PBEsol on rescaled r2SCAN geometries gives a free-standing [111] nanowire (d = 0.87 nm) of cubic OsSi in Pm-3m (24 atoms per unit cell, composition Os12Si12, T = 300 K, transport along the wire axis) (remark: not checked against measurements) a ballistic Landauer conductance at μ − E_F = -0.2 eV of 8.95 G₀, a ballistic Landauer conductance at μ − E_F = -0.1 eV of 8.36 G₀, a ballistic Landauer conductance at μ − E_F = +0.1 eV of 5.01 G₀ and a ballistic Landauer conductance at μ − E_F = +0.2 eV of 4.42 G₀.
PBEsol + non-self-consistent spin-orbit coupling on rescaled r2SCAN geometries gives a free-standing [10-10] nanowire (d = 0.45 nm) of hexagonal Si2Ta in P6222 (9 atoms per unit cell, composition Ta3Si6, T = 300 K, transport along the wire axis) (remark: not checked against measurements; partly reconstructed from the ideal cut) a conductance in the ballistic limit of 1.90 G₀, a conductance per unit cross-section in the ballistic limit of 0.945 ×10¹⁵ S/m², a Sharvin conductance per unit area relative to the bulk value of 2.63 and a bulk-normalized conductivity (CRTA, same τ as bulk) of 2.76.
PBEsol + non-self-consistent spin-orbit coupling on rescaled r2SCAN geometries gives a free-standing [0001] nanowire (d = 1.01 nm) of hexagonal NbSi2 in P6222 (36 atoms per unit cell, composition Nb12Si24, T = 300 K, transport along the wire axis) (remark: not checked against measurements; partly reconstructed from the ideal cut; functionals differ widely on its moments; its moments gain little, and may vanish with more k-points) a ballistic Landauer conductance at μ − E_F = -0.2 eV of 2.80 G₀, a ballistic Landauer conductance at μ − E_F = -0.1 eV of 2.52 G₀, a ballistic Landauer conductance at μ − E_F = +0.1 eV of 3.78 G₀ and a ballistic Landauer conductance at μ − E_F = +0.2 eV of 3.26 G₀.
RPBE on rescaled r2SCAN geometries gives a free-standing 1.25 nm diameter [0001] nanowire of Pt2Al3 in P-3m1 (40 atoms per repeat, as Al24Pt16, 300 K, current along the wire) (remark: not checked against measurements) a ballistic Landauer conductance at μ − E_F = -0.2 eV of 8.46 G₀, a ballistic Landauer conductance at μ − E_F = -0.1 eV of 6.81 G₀, a ballistic Landauer conductance at μ − E_F = +0.1 eV of 7.73 G₀ and a ballistic Landauer conductance at μ − E_F = +0.2 eV of 7.11 G₀.
PBEsol + non-self-consistent spin-orbit coupling on rescaled r2SCAN geometries gives a free-standing [010] nanowire (d = 1.35 nm) of orthorhombic PtSi in Pnma (34 atoms per unit cell, composition Pt17Si17, T = 300 K, transport along the wire axis) (remark: not checked against measurements) a ballistic Landauer conductance at μ − E_F = -0.2 eV of 8.28 G₀, a ballistic Landauer conductance at μ − E_F = -0.1 eV of 8.68 G₀, a ballistic Landauer conductance at μ − E_F = +0.1 eV of 7.48 G₀ and a ballistic Landauer conductance at μ − E_F = +0.2 eV of 7.44 G₀.
PBEsol on rescaled r2SCAN geometries gives a free-standing [100] nanowire (d = 1.47 nm) of cubic AlOs in Pm-3m (38 atoms per unit cell, composition Al19Os19, T = 300 K, transport along the wire axis) (remark: not checked against measurements; functionals differ widely on its moments) a conductance in the ballistic limit of 18.2 G₀, a conductance per unit cross-section in the ballistic limit of 0.827 ×10¹⁵ S/m², a Sharvin conductance per unit area relative to the bulk value of 0.653, a bulk-normalized conductivity (CRTA, same τ as bulk) of 0.428 and a majority-spin fraction of the ballistic conductance of 51 %.
RPBE on rescaled r2SCAN geometries gives a free-standing [100] nanowire (d = 1.58 nm) of tetragonal Al3Ti in I4/mmm (Al3Ti-type (D022), 48 atoms per axial period, composition Al36Ti12, 300 K, transport along the wire) (remark: not checked against measurements; functionals differ widely on its moments) a conductance in the ballistic limit of 9.22 G₀, a conductance per unit cross-section in the ballistic limit of 0.355 ×10¹⁵ S/m², a Sharvin conductance per unit area relative to the bulk value of 0.661, a bulk-normalized conductivity (CRTA, same τ as bulk) of 0.304 and a majority-spin fraction of the ballistic conductance of 52 %.
PBEsol + non-self-consistent spin-orbit coupling on rescaled r2SCAN geometries gives a free-standing [0001] nanowire (d = 0.97 nm) of trigonal Al3Pd2 in P-3m1 (24 atoms per unit cell, composition Al14Pd10, T = 300 K, transport along the wire axis) (remark: not checked against measurements) a ballistic Landauer conductance at μ − E_F = -0.2 eV of 5.74 G₀, a ballistic Landauer conductance at μ − E_F = -0.1 eV of 5.50 G₀, a ballistic Landauer conductance at μ − E_F = +0.1 eV of 5.86 G₀ and a ballistic Landauer conductance at μ − E_F = +0.2 eV of 5.99 G₀.
RPBE on rescaled r2SCAN geometries predicts that a free-standing [10-10] nanowire (d = 0.44 nm) of trigonal NTa2 in P-3m1 (6 atoms per unit cell, composition Ta4N2, T = 300 K, transport along the wire axis) (remark: not checked against measurements; functionals differ widely on its moments; very sensitive to the Fermi level; another spin state competes) has a ballistic Landauer conductance at μ − E_F = -0.2 eV of 2.86 G₀, a ballistic Landauer conductance at μ − E_F = -0.1 eV of 1.83 G₀, a ballistic Landauer conductance at μ − E_F = +0.1 eV of 1.90 G₀ and a ballistic Landauer conductance at μ − E_F = +0.2 eV of 2.10 G₀.
r2SCAN meta-GGA gives a free-standing [111] nanowire (d = 0.61 nm) of cubic HfN in Fm-3m (20 atoms per unit cell, composition Hf10N10, T = 300 K, transport along the wire axis) (remark: not checked against measurements; partly reconstructed from the ideal cut; magnetic here, unlike the bulk, perhaps spuriously; another spin state competes) a ballistic Landauer conductance at μ − E_F = -0.2 eV of 0.346 G₀, a ballistic Landauer conductance at μ − E_F = -0.1 eV of 0.0608 G₀, a ballistic Landauer conductance at μ − E_F = +0.1 eV of 0.122 G₀ and a ballistic Landauer conductance at μ − E_F = +0.2 eV of 0.828 G₀.
r2SCAN meta-GGA predicts that a free-standing [110] nanowire (d = 0.42 nm) of cubic NTa in Fm-3m (4 atoms per unit cell, composition Ta2N2, T = 300 K, transport along the wire axis) (remark: not checked against measurements; magnetic here, unlike the bulk, perhaps spuriously; another spin state competes; another spin state is nearly tied, and may conduct very differently) has a ballistic Landauer conductance at μ − E_F = -0.2 eV of 2.04 G₀, a ballistic Landauer conductance at μ − E_F = -0.1 eV of 1.87 G₀, a ballistic Landauer conductance at μ − E_F = +0.1 eV of 1.98 G₀ and a ballistic Landauer conductance at μ − E_F = +0.2 eV of 1.53 G₀.
r2SCAN meta-GGA predicts that a free-standing [110] nanowire (d = 0.92 nm) of cubic AlNb3 in Pm-3n (28 atoms per unit cell, composition Al7Nb21, T = 300 K, transport along the wire axis) (remark: not checked against measurements; magnetic here, unlike the bulk, perhaps spuriously; functionals differ widely on its moments) has a ballistic Landauer conductance at μ − E_F = -0.2 eV of 1.78 G₀, a ballistic Landauer conductance at μ − E_F = -0.1 eV of 1.54 G₀, a ballistic Landauer conductance at μ − E_F = +0.1 eV of 1.08 G₀ and a ballistic Landauer conductance at μ − E_F = +0.2 eV of 1.41 G₀.
RPBE on rescaled r2SCAN geometries predicts that a free-standing 0.62 nm diameter [111] nanowire of ZrN in Fm-3m (20 atoms per repeat, as Zr10N10, 300 K, current along the wire) (remark: not checked against measurements; gapped, so only thermal carriers conduct and the value is very unsure) has a conductance in the ballistic limit of 0.185 G₀, a conductance per unit cross-section in the ballistic limit of 0.0466 ×10¹⁵ S/m², a Sharvin conductance per unit area relative to the bulk value of 0.0407 and a majority-spin fraction of the ballistic conductance of 89 %.